{"formula": "amorphous Ge32Sb12Se56", "xc": "r2SCAN meta-GGA", "remark": "a learned potential made the glass", "zero-frequency dielectric constant": 17.6}
{"formula": "Sn0.33Zn0.3Zr0.23Ga0.14O1.63 glass", "xc": "r2SCAN meta-GGA", "remark": "a learned potential made the glass", "zero-frequency dielectric constant": 15.8}
{"formula": "La0.6Si0.17Hf0.14Al0.09O1.655 glass", "xc": "r2SCAN meta-GGA", "remark": "a learned potential made the glass", "zero-frequency dielectric constant": 19.5}
{"formula": "La0.47Pb0.25Te0.28O1.515 glass", "xc": "r2SCAN meta-GGA", "remark": "a learned potential made the glass", "zero-frequency dielectric constant": 17.8}
{"formula": "Zr0.3Ta0.29Ti0.21Hf0.2O2.145 glass", "xc": "r2SCAN meta-GGA", "remark": "a learned potential made the glass", "zero-frequency dielectric constant": 20.8}
{"formula": "SiAlBOxNy glass (Si:Al:B = 52:34:14, O:N = 95:5)", "xc": "r2SCAN meta-GGA", "remark": "a learned potential made the glass", "zero-frequency dielectric constant": 5.00}
{"formula": "Ti0.71Ge0.18Nb0.11O2.055 glass", "xc": "r2SCAN meta-GGA", "remark": "a learned potential made the glass", "zero-frequency dielectric constant": 22.2}
{"formula": "Si0.53Al0.35P0.12O1.885 glass", "xc": "r2SCAN meta-GGA", "remark": "a learned potential made the glass", "zero-frequency dielectric constant": 4.98}
{"formula": "amorphous Ge34S43Se23", "xc": "r2SCAN meta-GGA", "remark": "a learned potential made the glass", "zero-frequency dielectric constant": 7.15}
{"formula": "SiAlOxNy glass (Si:Al = 73:27, O:N = 27:73)", "xc": "r2SCAN meta-GGA", "remark": "a learned potential made the glass", "zero-frequency dielectric constant": 8.77}
{"formula": "Al0.52P0.27B0.21O1.77 glass", "xc": "r2SCAN meta-GGA", "remark": "a learned potential made the glass", "zero-frequency dielectric constant": 5.22}
{"formula": "As23Ge18Se59 glass", "xc": "r2SCAN meta-GGA", "remark": "a learned potential made the glass", "zero-frequency dielectric constant": 10.5}
{"formula": "amorphous Si67Ge28La5 oxide", "xc": "r2SCAN meta-GGA", "remark": "a learned potential made the glass", "zero-frequency dielectric constant": 4.84}
{"formula": "amorphous Si47B27Al26 oxynitride with 16% N", "xc": "r2SCAN meta-GGA", "remark": "a learned potential made the glass", "zero-frequency dielectric constant": 5.44}
{"formula": "Ge29Se48Te23 glass", "xc": "r2SCAN meta-GGA", "remark": "a learned potential made the glass", "zero-frequency dielectric constant": 11.9}
{"formula": "amorphous Hf92Ge8 oxide", "xc": "r2SCAN meta-GGA", "remark": "a learned potential made the glass", "zero-frequency dielectric constant": 18.2}
{"formula": "La0.58Zr0.27Al0.15O1.635 glass", "xc": "r2SCAN meta-GGA", "remark": "a learned potential made the glass", "zero-frequency dielectric constant": 24.4}
{"formula": "amorphous Si50Y26Ba24 oxynitride with 14% N", "xc": "r2SCAN meta-GGA", "remark": "a learned potential made the glass", "zero-frequency dielectric constant": 11.0}
{"formula": "Ta0.6Zr0.32Ba0.08O2.22 glass", "xc": "r2SCAN meta-GGA", "remark": "a learned potential made the glass", "zero-frequency dielectric constant": 20.2}
{"formula": "amorphous In35Sn35Ge30 oxide", "xc": "r2SCAN meta-GGA", "remark": "a learned potential made the glass", "zero-frequency dielectric constant": 12.6}
{"formula": "H34O5Si61 glass (ρ = 1.906 g/cm³)", "xc": "r2SCAN meta-GGA", "remark": "a learned potential made the glass", "zero-frequency dielectric constant": 9.35}
{"formula": "Si–C–H glass (27 at.% Si, 29 at.% C and 44 at.% H, ρ = 2.104 g/cm³)", "xc": "r2SCAN meta-GGA", "remark": "a learned potential made the glass", "zero-frequency dielectric constant": 6.52}
{"formula": "SiAlYOxNy glass (Si:Al:Y = 50:32:18, O:N = 53:47)", "xc": "r2SCAN meta-GGA", "remark": "a learned potential made the glass", "zero-frequency dielectric constant": 10.2}
{"formula": "Ge0.5S0.25Se0.25 glass", "xc": "r2SCAN meta-GGA", "remark": "a learned potential made the glass", "zero-frequency dielectric constant": 17.6}
{"formula": "amorphous Hf45La39Zr16 oxide", "xc": "r2SCAN meta-GGA", "remark": "a learned potential made the glass", "zero-frequency dielectric constant": 21.1}
{"formula": "amorphous As12Ge11Se77", "xc": "r2SCAN meta-GGA", "remark": "a learned potential made the glass", "zero-frequency dielectric constant": 9.45}
{"formula": "amorphous Si49C37H14 at 2.248 g/cm³", "xc": "r2SCAN meta-GGA", "remark": "a learned potential made the glass", "zero-frequency dielectric constant": 11.1}
{"formula": "In0.47Ga0.3Sn0.23O1.61 glass", "xc": "r2SCAN meta-GGA", "remark": "a learned potential made the glass", "zero-frequency dielectric constant": 14.2}
{"formula": "S21Se36Si43 glass", "xc": "r2SCAN meta-GGA", "remark": "a learned potential made the glass", "zero-frequency dielectric constant": 6.78}
{"formula": "SiBaAlBOxNy glass (Si:Ba:Al:B = 84:6:5:5, O:N = 59:41)", "xc": "r2SCAN meta-GGA", "remark": "a learned potential made the glass", "zero-frequency dielectric constant": 6.92}
{"formula": "As40Se29Te31 glass", "xc": "r2SCAN meta-GGA", "remark": "a learned potential made the glass", "zero-frequency dielectric constant": 17.2}
{"formula": "amorphous Nb78Ga15Ti7 oxide", "xc": "r2SCAN meta-GGA", "remark": "a learned potential made the glass", "zero-frequency dielectric constant": 21.7}